Simulation summary

Q: What does HSE06 hybrid DFT give for the (10-10) surface of Cs2ThI6 in P-3m1 (21.7 Å film)?
A: The surface energy σ is 0.05 J/m^2.